Computed values

Compound; System; Method; Remark; Initial-state O 1s binding-energy shift (relative to its element's mean in the defect-free film) [eV]; Initial-state O 1s binding-energy shift (relative to the same atom without the defect) [eV]
InGaZnO4 (amorphous, quench rate = 3 K/ps); "O atom (bonded to 2 In and 1 Zn; 3.64 Å from the defect) at an O vacancy holding one H (charge +1; as H on metal; the missing O was bonded to 2 Ga and 1 Zn; nearest metals Ga at 1.8 Å, Ga at 2.0 Å, Zn at 2.7 Å, Zn at 2.9 Å and Zn at 3.2 Å)"; DFT-r2SCAN; "not checked against measurements; a learned potential made the glass; without the cell's charged background, about 0.2 eV higher per unit of positive charge; with the core hole its sign may differ"; -0.47; 0.18